harmonic transition-state theory on optB88-vdW//rev-vdW-DF2 gives N2H4* + O* → NH2NH* + OH* on Ru(0001) (5.9 O/nm² precoverage) (in-plane cell area 1.02 nm²) (remark: the same calculation in rev-vdW-DF2 missed its lab check on clean surfaces' barriers; a lower minimum lies just before the saddle) a 200 °C forward rate constant per site at unit coverages, log10(k/s⁻¹) of 10.0, a 300 °C forward rate constant per site at unit coverages, log10(k/s⁻¹) of 10.3 and a 400 °C forward rate constant per site at unit coverages, log10(k/s⁻¹) of 10.6.

harmonic transition-state theory on RPBE//rev-vdW-DF2 predicts that the reaction cyclo[C(CH2CH3)CH2CHCHCHCH]* → PhEt* + H* on Mo(111) (PhEt: ethylbenzene) has a base-10 logarithm of the forward reaction rate constant in s⁻¹ at 200 °C of 9.0, a base-10 logarithm of the forward reaction rate constant in s⁻¹ at 300 °C of 9.7, a base-10 logarithm of the forward reaction rate constant in s⁻¹ at 400 °C of 10.2 and a base-10 logarithm of the per-site reverse rate constant in s⁻¹ at 300 °C and unit coverages of 5.4.